DFT results

When AuCs₃Po [P6₃/m] is calculated with r2SCAN+rVV10, the electric field gradient Vzz at Au is -53.5 ×10²¹ V/m² and the asymmetry parameter of the electric field gradient at Au is 0.00.

When NbNi5Pt2 [Pbam] is calculated with r2SCAN with spin–orbit coupling, the m_orb(Pt) for M ∥ b is 0.034 μB and the Pt orbital magnetic moment (spin quantization axis along a) is 0.029 μB.

We ran r²SCAN on recoil-free γ-ray resonance absorption by iridium-193 in IrNiRhTa [Pmmm] and found that its quadrupole splitting ΔEQ of Ir is 1.93 mm/s, its electric field gradient Vzz at Ir is 12.1 ×10²¹ V/m² and its asymmetry parameter of the electric field gradient at Ir is 0.42.

When O at the F position in CuFSeSr [P4/nmm] (in the growth that favours it most) is calculated with r2SCAN with HSE06 band edges, the formation energy for EF in the middle of the band gap is -0.55 eV.

When the rhombohedral Ba₂BiSbO₆(01-12)/cubic PbS(100) interface is calculated with r2SCAN+rVV10 with HSE06 band edges, the valence band offset Ev(Ba₂BiSbO₆) − Ev(PbS) is -1.17 eV and the conduction band offset Ec(Ba₂BiSbO₆) − Ec(PbS) is 1.12 eV.

We ran DD-RSH-CAM on B at the Mo position in 2H-MoS₂ (remark: further charges may be stable) and found that its ZPL position for electron capture by a center of charge 0 is 0.99 eV, its structural relaxation energy after a defect of charge 0 captures an electron is 0.05 eV, its free-to-bound emission peak (radiative electron capture, initial q = 0) is 0.94 eV and its emission FWHM at room temperature for electron capture in charge state 0 is 0.12 eV.

When AgAu₂Ca [Cmcm] is calculated with r²SCAN, the electric field gradient Vzz at Au is 8.97 ×10²¹ V/m², the asymmetry parameter of the electric field gradient at Au is 0.04, the Au quadrupolar coupling magnitude is 119 MHz and the highest pure quadrupole resonance frequency of gold is 59.3 MHz.

When Co₂GaNb₂ [P4/mbm] is calculated with r2SCAN with spin–orbit coupling, the local orbital moment on Nb for spin quantisation along the c axis is 0.006 μB.

When Cl₂NpRb₂S₂ [I4/mmm] is calculated with r2SCAN+rVV10, the S quadrupolar coupling magnitude is 1.76 MHz, the highest pure quadrupole resonance frequency of sulfur is 0.879 MHz, the electric field gradient Vzz at Cl is 3.40 ×10²¹ V/m², the asymmetry parameter of the electric field gradient at Cl is 0.00, the Cl quadrupolar coupling magnitude is 6.72 MHz and the highest pure quadrupole resonance frequency of chlorine is 3.36 MHz.

We ran r²SCAN on FeSiTa [Pnma] and found that its lowest spin-wave speed c_min is 26 km/s.

When Co₃PdSc₄ [P4/mmm] is calculated with r2SCAN with spin–orbit coupling, the local orbital moment on Sc for spin quantisation along the c axis is -0.008 μB and the Sc orbital magnetic moment (spin quantization axis along a) is -0.008 μB.

We ran r2SCAN+rVV10 on Bi₂K₂SrZn [Pmc2₁] and found that its total DOS at the Fermi energy calculated with SOC is 0.006 per eV per atom.